Compound; Symmetry; Case; Theory; Remark; Result; expt.
ZnAs2 (001); P4_32_12; d_slab = 9.7 Å; HSE; -; ionization potential 5.09 eV; -
NiHfGe2 (100); P4/nmm; d_slab = 7.6 Å; SOGGA; -; density of states within about 0.2 eV of the Fermi level 0.653 states/eV per atom; -
PdLa2As; Cmcm; -; MACE-MPA-0 (machine-learned potential); -; formation energy -1.16 eV per atom; -
ZrSe2; P6_3/mmc; iodine replacing selenium (site 2 of 2), 1/24 substitution; HSE06+D3(BJ); doubtful: it includes the strain energy of another functional's geometry; substitution energy -0.10 eV; -
AlZn2Rh4Ti; P4/mmm; tantalum replacing titanium, 1/4 substitution; r²SCAN; -; "lattice constant a 4.237 Å; lattice constant c 6.058 Å; mean distance from the doped site to its 8 nearest neighbours 2.627 Å; change in volume per atom 0.680 %"; -
BiPtCa4O; I4mm; -; r²SCAN+D3(BJ); -; density of states within about 0.4 eV of the Fermi level 0.310 states/eV per atom; -
SnRhIrLaP; P4/nmm; -; HSE12; -; density of states within about 0.4 eV of the Fermi level 0.286 states/eV per atom; -
PtRhW; I4mm; -; LDA; doubtful: it includes the strain energy of another functional's geometry; formation energy -0.25 eV per atom; -
Eu2O2S; P-3m1; (11-20) surface, 3.8 Å film; GGA-PBEsol; -; surface energy 0.97 J/m²; -
MoTiC (11-20); R3m; d_slab = 7.5 Å; r²SCAN; -; surface energy 3.17 J/m²; -
CuNi4Y2P3; P-4m2; neutral missing yttrium atom, 40-atom simulation cell, with respect to the elemental phases; r²SCAN; -; formation energy 4.49 eV; -
MnRb2F5; P4/mmm; -; r²SCAN; -; "lattice constant a 6.022 Å; lattice constant c 4.154 Å"; a = 6.103, c = 4.14 Å (tetragonal, 298 K, X-ray diffraction)
Sn3AgRh4Sr2; P-4m2; neutral missing rhodium atom (site 1 of 3), 30-atom simulation cell, with respect to the elemental phases; HSE; doubtful: it includes the strain energy of another functional's geometry; formation energy 1.75 eV; -
Mg2CaS3; P-3m1; neutral native magnesium interstitial, 24-atom supercell; LDA; -; largest spin moment on one atom 0.000 μB; -
Rh2In9; P21/c; -; r²SCAN; -; "lattice constant a 7.030 Å; lattice constant b 7.060 Å; lattice constant c 9.729 Å; density 8.536 g/cm³; mean distance to the nearest neighbour 2.763 Å; β of the conventional cell 93.04 °"; -
Ga5InSe5S; Cm; -; r²SCAN+D3(BJ); -; formation energy -0.69 eV per atom; -
AlPt2Ti; P4/mmm; -; EAM (force field); "doubtful: it relaxed to a cell whose proportions differ from the given one's by over 8%; without LO-TO splitting"; highest zone-center phonon frequency 276 cm⁻¹; -
Gd4RbCs3Se8; R-3m; -; r²SCAN; -; bulk modulus 37 GPa; -
SrNiCu2; R-3m; (10-10) surface, 4.7 Å film; GGA-PBEsol; -; surface energy 1.21 J/m²; -
Al2VTi; P4/mmm; neutral missing vanadium atom, 36-atom simulation cell, with respect to the elemental phases; HSE; doubtful: it includes the strain energy of another functional's geometry; formation energy 2.00 eV; -
ZrTiSeO5; Pm; -; r²SCAN+D3(BJ); -; volume 12.6 Å³ per atom; -
AlIn2MgSr; I-4m2; tin replacing magnesium, 1/5 substitution; HSE; -; substitution energy 0.51 eV; -
Ni5PdFe4; Pmmm; neutral missing nickel atom (site 2 of 3), 40-atom supercell; r²SCAN; -; "density of states within about 0.4 eV of the Fermi level 0.680 states/eV per atom; spin polarisation near the Fermi level -58.60 %; net spin moment of the cell 61.3 μB; largest spin moment on one atom 3.125 μB"; -
rock salt ZnS; -; -; WC; -; density of states within about 0.4 eV of the Fermi level 0.310 states/eV per atom; -
AlLiSi2O6; C222; neutral missing oxygen atom (2-fold site), 40-atom simulation cell, with respect to the elemental phases; GGA-PBEsol; -; formation energy 5.79 eV; -
Pb6Se5Te; Pmmm; bromine replacing selenium (site 2 of 3), 1/20 substitution; GGA-PBEsol; doubtful: the k-mesh, or the interpolation on it, may be too coarse; substitution energy -0.56 eV; -
Sr4LiHgPd8Sb6; I-42m; -; PET-OMAD-S (machine-learned potential); -; formation energy -0.77 eV per atom; -
In2MgPo4; I-42m; -; r²SCAN; -; calculated band gap 0.33 eV; -
Ga3ZnCo4 (110); P4/mmm; d_slab = 4.0 Å; GGA-PBEsol; -; "mean distance to the nearest neighbour 2.402 Å; distance between the film's outermost nuclei 2.879 Å; shortest distance between two atoms 2.354 Å"; -
SnNiSb; R-3m; -; MACE-MPA-0 (machine-learned potential); -; bulk modulus 84 GPa; -
Bi4SO3Te2; C222; -; r²SCAN; -; density of states within about 0.4 eV of the Fermi level 0.101 states/eV per atom; -
PtTa; P4/mmm; -; MACE-MPA-0 (machine-learned potential); -; lowest optical phonon at the zone centre (negative if imaginary) 95.38 cm⁻¹; -